Calculated properties

We ran EAM (force field) on AlFe2W (space group P4/mmm, tetragonal) and found that its average volume per atom is 13.7 A^3/atom.
We ran TM on the (10-10) surface of MgHfAs2 (space group R-3m) (5.5 Å film) (remark: doubtful: the gap is so narrow that the bands may be crossed or inverted) and found that its calculated VBM–CBM gap is 0.14 eV.
When Al2Ge2O7 (space group C2/c, monoclinic) is calculated with TPSS, the effective mass of electrons is 0.39 m_e.
We ran r2SCAN on ZrHf2Sc2 (space group R-3m, rhombohedral) and found that its a-axis length is 3.200 Å and its lattice constant c is 39.54 Å.
When Al4GaInSb4As2 (space group Cm, monoclinic) is calculated with PET-OMAD-S (machine-learned potential), the bulk modulus K is 53 GPa.
We ran MGGAC on the (101) surface of TaPt (space group P4/mmm) (4.6 Å film) and found that its work function φ is 4.77 eV.
We ran r2SCAN on WB2 (space group R-3m) and found that its ΔE_f is -0.34 eV per atom.
When NbTa3Ba5O15 (space group P3m1, trigonal) is calculated with MACE-MPA-0 (machine-learned potential), the bulk modulus K is 114 GPa.
We ran r2SCAN on neutral In on the Al site (InAl) in AlIn5As6 (space group P-1, triclinic) (48 atoms per supercell) and found that its mean outward NN displacement Δr around the defect is 0.153 Å and its largest displacement magnitude among host-lattice atoms is 0.167 Å.
When Br substituting for S (site 2 of 3) in In2S3 (space group Pbam) (1 in 24) is calculated with optB88-vdW (remark: doubtful: it includes the strain energy of another functional's geometry), the energy of substitution is 0.34 eV.
We ran HSE06 on TiMn2Se4 (space group P-1, triclinic) and found that its calculated VBM–CBM gap is 0.00 eV.
We ran r2SCAN on Zn4NbTi (space group F-43m, cubic) and found that its a-axis length is 7.063 Å.
When YRu6P4 (space group P-6m2) is calculated with HSEsol (remark: doubtful: the average over energy may be far from the value at the Fermi level itself, and can even change the other way), the N(E) within ~0.4 eV of E_F is 0.311 states/eV per atom.
When 4H-silicon carbide is calculated with r2SCAN, the a-axis length is 3.077 Å and the lattice constant c is 10.07 Å. As measured, SiC (P63mc) has a = 3.081, c = 10.085 Å (4H).
When La2Rh2Au (space group Cmmm) is calculated with PBEsol, the Debye temperature from elastic wave velocities is 183.0 K.
We ran WC on K3ZnH5 (space group I4/mcm) and found that its orientationally averaged effective hole mass (harmonic average) is 1.637 m_e.